Simulation summary

| formula | symmetry | method | remark | result |
|---|---|---|---|---|
| orthorhombic Nb1 O7 Sm3 | Amm2 | DFT-r2SCAN | 4f moments left out | magnetic moment 0.00 Bohr magnetons per atom |
| triclinic H2 Hg1 O4 P1 | P-1 | DD-r²SCANH with spin-orbit coupling | - | energy by which the lowest direct gap exceeds the band gap with the DD-r2SCANH functional 0.00 eV |
| orthorhombic Na1 O6 Ti2 Tm1 | Pmn2_1 | r²SCAN+rVV10 | 4f moments left out | magnetic moment 0.00 Bohr magnetons per atom |
| orthorhombic Hf1 O3 Pb1 | Ima2 | the study of doping limits (r²SCAN, against HSE06's band edges) | - | p-type pinning energy relative to the VBM 0.51 eV; n-type pinning energy below the CBM 1.21 eV |
| cubic Ru1 Y1 | Pm-3m | r²SCAN+rVV10 | - | formation energy per atom -0.28 eV per atom |
| cubic B1 K1 O2 | Fd-3m | DFT-r2SCAN | without LO-TO splitting | highest phonon wavenumber at q = 0 (without LO–TO splitting) 1074 cm⁻¹ |
| trigonal N3 Sc1 Ti2 | P-3m1 | DFT-PBEsol | - | phonon-limited electrical resistivity at 300 K in the lowest-resistivity direction 19.33 μΩ cm; electrical resistivity anisotropy ratio (max/min) 1.42; Ziman resistivity ρe-ph at T = 77 K 1.21 μΩ cm; temperature coefficient of the phonon-limited resistivity at 300 K 0.47 % per K; Drude scattering time τ at 300 K 8.1 fs; ħω_p (PBEsol) 5.31 eV |
| tetragonal Ba1 Ga3 In1 | I4mm | DFT-r2SCAN | - | density 6.26 g cm⁻³; energy relative to competing phases 30 meV atom⁻¹; cohesive energy per atom 3.07 eV per atom; DOS(EF) 0.30 per eV per atom |